1. Bi3 In1 S6 (space group P2_1/m), element: S: r²SCAN+rVV10 energy of a vacancy of S in a face 1.64 eV